First-principles data

Calculations on ZrTa3Si4 (Pmm2) (8 GPa) with DFT (LDA) yield a volume of 15 A^3/atom.